Within DFT (PBE), Zr3HfSi8 (C222, no. 21) (on the lattice of HfTi3Si8) is found to have a D(E) averaged from about 0.4 eV below to about 0.4 eV above EF of 0.313 states/eV per atom.
MoVS2Te2 (P3m1) was studied in rVV10, where its magnetic moment per atom equals 0.13 μ_B/atom.
Ga2InBN4 (Cm, no. 8) (at 10 GPa) was studied in PBE+D3(BJ), where its conduction-band effective mass equals 0.22 mₑ.
Within MACE-MPA-0 (machine-learned potential), Al3Ga2P4As (R3m, no. 160) (remark: without LO-TO splitting) is found to have a highest optical phonon frequency at Γ of 439 1/cm.